DFT results

one-shot HSE06 on r2SCAN+rVV10 orbitals and geometries gives a free-standing (-101) slab of monoclinic (P21/c) ZrO2 with 8 cation layers (1×2 cell, bare) (remark: not checked against measurements) a specific surface energy (mean of both faces) of 1.36 J m-2 and an energy difference E − E_m (m: bulk monoclinic P21/c phase) of 376.2 meV per cation.
HSE06 on r2SCAN+rVV10 geometries predicts that a slab model of the orthorhombic Pbcn Hf0.5Zr0.5O2 (010) surface (free-standing, 8 cation layers) (indexed on a 4.9 × 5.7 × 5.2 Å cell, Hf and Zr in alternate planes, bare) (remark: not checked against measurements) has a specific surface energy (mean of both faces) of 1.32 J m-2, an energy difference E − E_m (m: bulk monoclinic P21/c phase) of 350.4 meV per cation, an energy of the parent bulk crystal relative to the bulk monoclinic (P21/c) phase of 84.1 meV per cation and an abs. face-to-face vacuum-level offset of 0.47 eV.
PBEsol on r2SCAN+rVV10 geometries gives a slab model of the orthorhombic Pbcn HfO2 (110) surface (free-standing, 4 cation layers) (indexed on a 4.9 × 5.7 × 5.2 Å cell, with 2 H2O taken up on each face per 39 Å² cell) (remark: the same calculation in r2SCAN+rVV10 missed its lab check) a specific surface energy (mean of both faces, relative to the crystal and free H2O at 0 K) of -0.07 J m-2 and an adsorption energy per H2O relative to the bare film (negative if favorable) of -1.879 eV.